We ran HSE06+D3 on Hf3 Pt1 Se8 (C2/m, no. 12) and found that its cell volume per atom is 24.8 Å³ per atom.
When Zn$_{Ga}$ (site 2 of 2) in Al3 Ga4 Sb7 (R3, no. 146) (1 out of 8) is calculated with rev-vdW-DF2 (remark: doubtful: it includes the strain energy of another functional's geometry), the substitution energy E$_{sub}$ is 0.50 eV.
We ran r²SCAN on Ag1 Al1 Mg3 Pt1 Y3 (P$\bar{6}$, no. 174) and found that its cell volume per atom is 22.8 Å³ per atom.
When a (11$\bar{2}$0) slab of Ge1 Pb4 Te5 (R$\bar{3}$m, no. 166) (8.9 Å slab) is calculated with r²SCAN, the E$_{surf}$ is 0.23 J/m^2.
When Au1 B1 Ba2 Pd6 (R$\bar{3}$m, no. 166) is calculated with PBEsol, the average DOS within approximately ±0.4 eV of the Fermi level is 0.268 states/eV per atom.
When Ba3 Nb2 O9 Sc1 (P$\bar{3}$m1, no. 164) is calculated with HISS, the average DOS within approximately ±0.4 eV of the Fermi level is 0.198 states/eV per atom.
When Te$_{S}$ (site 3 of 5) in Mg1 S5 Se3 Zn7 (Cm, no. 8) (1 out of 10) is calculated with MACE-MPA-0 (machine-learned potential), the substitution energy E$_{sub}$ is 0.93 eV.
We ran HSE06 on a (101) film of RhSn2 (about 11 Å thick) and found that its work function φ is 4.44 eV.
We ran r²SCAN on Ag4 Br4 S1 Sr4 Te3 (I4mm, no. 107) and found that its electron effective mass m* is 0.25 m_0.
We ran r²SCAN on the (101) surface of IrAuSn4 (P4/mmm) (7.5 Å film) and found that its ⟨d$_{NN}$⟩ is 2.750 Å, its slab thickness between the outermost nuclei is 5.765 Å and its shortest interatomic distance is 2.679 Å.
We ran r²SCAN on Zr$_{Pd}$[0] in O1 Pd1 Ti2 Zr1 (I4/mcm, no. 140) (30 atoms per supercell) and found that its average DOS within approximately ±0.4 eV of the Fermi level is 0.812 states/eV per atom.
We ran PBEsol on S1 Sc2 Se1 (P6$_3$/mmc, no. 194) and found that its average DOS within approximately ±0.4 eV of the Fermi level is 0.375 states/eV per atom.